{"compound": "amorphous Si₃N₄ surface with 4.3 NH₂ nm⁻² and 4.3 NH nm⁻²", "system": "reaction N-H* + Mo(NMe2)4 → N-Mo(NMe2)3* + HNMe2 (Mo(NMe2)4 = tetrakis(dimethylamido)molybdenum), cell footprint 1.16 nm², gas pressure set to 10 Pa", "method": "transition-state theory on ωB97M-V//r²SCAN+rVV10", "remark": "r2SCAN+rVV10 missed its lab check on sticking probabilities; a structure isn't fully relaxed; its edge-sharing tetrahedra may be unusually reactive; one patch of a glass that a learned potential made; the adsorbed and transition states count from slightly different forms of the surface; the slab has a lower form", "log10(r_net / s⁻¹) per site at 150 °C, competing reactions neglected": -0.8, "log10(r_net / s⁻¹) per site at 250 °C, competing reactions neglected": -1.2, "log10(r_net / s⁻¹) per site at 350 °C, competing reactions neglected": -1.4, "log10(r_net / s⁻¹) per site at 450 °C, competing reactions neglected": -1.6}
{"compound": "a-SiO₂ slab with 4.1 surface OH per nm²", "system": "reaction O-H* + WF6 → O-WF5* + HF at a full inhibitor layer of (dimethylamino)trimethylsilane (bound by SiMe3(NMe2) + H* → SiC3H9* + C2H7N; 2.8 per nm²), less one molecule per cell,, cell footprint 1.45 nm², gas pressure set to 10 Pa", "method": "transition-state theory on optB88-vdW//r²SCAN+rVV10", "remark": "not checked against measurements; one patch of a glass that a learned potential made; the slab has a lower form; with estimated vibrations", "log10(r_net / s⁻¹) per site at 250 °C, competing reactions neglected": -6.4, "log10(r_net / s⁻¹) per site at 400 °C, competing reactions neglected": -5.0, "log10(r_net / s⁻¹) per site at 550 °C, competing reactions neglected": -4.1}